First-principles data

At the rev-vdW-DF2 level, an ordered monolayer of the carboxylic acid C7H6O2 (R-COOH → RCOO* + H*, R = phenyl, H* on a surface anion) on pristine (101) face of TiO2 in the anatase structure (2.58 molecules/nm², 1 per cell) shows a mean number of adsorbate–substrate bonds of 2 per molecule and a mean bond length between adsorbate O and surface Ti of 2.08 Å.
At the ωB97M-V without VV10//ωB97X-D3(BJ) level, gaseous IrO2(OH)2 (name: dihydroxodioxoiridium) shows a molecular dipole moment of 2.53 D.
According to DFT-HSE06, a Ge atom occupying a N lattice site in beta-silicon nitride (charge +2, spin 1/2, on the N site with 3 Si at a mean 1.73 Å, about C1 symmetry, nucleus: Si with 3 N at 1.69 to 1.72 Å and 1 Ge at 2.23 Å, 2.23 Å from the atom with the most spin) (remark: this charge is never the stable one) has a N↑ − N↓ in the atom's Voronoi cell of 0.031 electrons, an atomic s spin population ρ_s (PAW sphere) of 0.002 electrons, a p-orbital spin population in the atom's PAW sphere of 0.010 electrons and a d-projected spin magnetization within the atom's PAW sphere of 0.005 electrons.
According to r2SCAN+rVV10, the reaction [C10H22Si]H* + RuO4 → [C10H22Si]ORuO2(OH)* at a full inhibitor layer of (dimethylamino)dimethyl(octyl)silane (bound by SiMe2(nOct)(NMe2) + H* → SiC10H23* + C2H7N; 0.7 per nm²) on methylated amorphous SiO2 as a model for SiOCH, with 2.8 Si–CH3 nm⁻² and 1.4 OH nm⁻² (1.45 nm² periodic slab model) (remark: one patch of a glass that a learned potential made; the slab may have a lower form) has an interatomic distance between the reacting hydrogen and oxygen atoms at the transition state of 1.13 Å, an interatomic distance between the reacting carbon and oxygen atoms at the transition state of 2.47 Å and an interatomic distance between the reacting carbon and hydrogen atoms at the transition state of 1.47 Å.
At the DFT-r2SCAN level, the complex formed by an interstitial Cl atom and a monovacancy in diamond cubic silicon (Fd-3m, cubic) (M_tot = 0 μ_B at q = +1, M_tot = 1 μ_B at q = 0) (remark: may be a broken-symmetry spin state; such values missed their lab check) shows a free-to-bound emission linewidth at 0 K (hole capture in charge state 0) of 0.07 eV.
According to CCSD(T) with measured sublimation enthalpies and rev-vdW-DF2's formation energy of the solid, the reaction IrH(PF3)4(g) + SiH2Cl2(g) → IrSi(s) + 4 PF3(g) + 1/2 H2(g) + 2 HCl(g) has a reaction enthalpy ΔH at T = 298 K of 2.54 eV.
According to DFT-r2SCAN, an interstitial C atom in zircon-type hafnium silicate has a closest carbon–oxygen distance, charge state +4 of 1.25 Å, a closest carbon–oxygen distance, charge state +2 of 1.30 Å, a closest carbon–oxygen distance, charge state 0 of 1.26 Å, a closest carbon–oxygen distance, charge state -1 of 1.40 Å and a closest carbon–oxygen distance, charge state -2 of 1.52 Å.
At the HSE06 + Boltzmann transport with a constant mean free path level, La2Rh2Cd (P4/mbm, tetragonal) (geometry optimized at the r²SCAN level) (remark: the same calculation in r2SCAN missed its lab check) shows a Hall carrier concentration n_H at 295 K (from the magnitude of the mean R_H) of 1.84 ×10²² cm⁻³ and a Hall mobility per nm of mean free path at 295 K of 1.53 cm²/(V s).
At the HSE06-D3//r2SCAN+rVV10 level, SiH3Cl adsorbed on the amorphous HfO2 surface carrying 6.7 OH per square nanometre (coverage 0.84 per nm², reacted: split into SiH3 (on O) and Cl (on Hf), 1 Si-Cl bond opened) (remark: not checked against measurements; one small patch, and a learned potential made the glass; other products may be lower) shows a reactive adsorption energy E_ads vs. gas-phase adsorbate (more negative = stronger binding) of -1.55 eV.
According to DFT-HSE06, a Li atom occupying a Zr lattice site in baddeleyite (zirconia) (M_tot = 0 μ_B at q = -1, M_tot = 1 μ_B at q = -2) (remark: one charge is never the lowest (negative U)) has an offset ΔQ of the potential energy curve minima for charge states -1 and -2 of 6.28 amu^½ Å and a maximum atomic displacement between charge states -1 and -2 of 0.90 Å.
At the r2SCAN+rVV10//rev-vdW-DF2 level, the reaction Mo(NH3)F* → Mo(NH3)* + F* on Mo/N-terminated β-Mo2N(001) (remark: this method puts whole depositions too far uphill) shows a reaction energy with each species adsorbed separately of 0.30 eV.
At the a collision-limit estimate on r2SCAN-D4//PBE0-D3(BJ) level, the gas-phase reaction SnCl3(NHiPr) → SnCl3 + NHiPr (remark: not checked against measurements) shows an upper limit of log10 k∞ (k∞ in s⁻¹) at 200 °C of -7.6, an upper limit of log10 k∞ (k∞ in s⁻¹) at 300 °C of -2.7 and an upper limit of log10 k∞ (k∞ in s⁻¹) at 400 °C of 0.7.
At the DFT-HSE06 level, polar orthorhombic (Pca21) Hf0.5Zr0.5O2 with Y on 6.25% of the cation sites, Gd on 6.25% of the cation sites and compensating vacancies on 3.12% of the O sites (stress-free, one quasi-random Hf14Zr14Y2Gd2O62 cell) shows a one third of the trace of the static dielectric tensor at fixed strain of 23.8, a low-frequency dielectric constant along [100], the long axis, at constant strain of 20.1, a clamped static relative permittivity along b of 23.9 and a polar-axis (c) static dielectric constant, strain-clamped of 27.4.
At the PBE0-D3(BJ)//ωB97X-D3(BJ) level, the CoS + S⁻ channel of DEA to gaseous CoS2 (remark: not checked against measurements; a ground state's spin is unsure) shows a thermochemical threshold at 0 K of 0.64 eV.
According to PBEsol + Boltzmann transport with a constant mean free path, HfBe5 (P6/mmm) (r2SCAN structure) (remark: not checked against measurements) has a transverse orbital magnetoresistance ratio averaged over three axes for field times mean free path of 100 T nm of 1.7 %, a transverse orbital magnetoresistance ratio averaged over three axes for field times mean free path of 1000 T nm of 70 %, a three-axis-averaged longitudinal orbital magnetoresistance at Bλ = 100 T·nm of 0.44 % and a three-axis-averaged longitudinal orbital magnetoresistance at Bλ = 1000 T·nm of 6.1 %.
At the transition-state theory on r2SCAN+rVV10 level, the reaction Si-F + HBr → Si-Br + HF of one molecule with one Si-F bond in FSG (SiOF) with 7 at.% F (modeled as Si36F8O68) (F bound to 1 Si is displaced from Si with 1 F and 3 O ligands, at a single representative 1.57 Å bond) (remark: not checked against measurements; the glass is a bond-switching model; no tunnelling or back reaction) shows a log10 prefactor (s⁻¹, incl. ZPE term, 25 °C) of 12.4, an intrinsic rate constant at 400 °C with the molecule in place at the bond (log10 of the value in s⁻¹) of -3.5, a reaction rate per bond at 400 °C in equilibrium with a gas reservoir at 1 bar (log10 of the value in s⁻¹) of -7.0, a log10 prefactor (s⁻¹, incl. ZPE term, 400 °C) of 11.8, an intrinsic rate constant at 900 °C with the molecule in place at the bond (log10 of the value in s⁻¹) of 2.9 and a reaction rate per bond at 900 °C in equilibrium with a gas reservoir at 1 bar (log10 of the value in s⁻¹) of -1.7.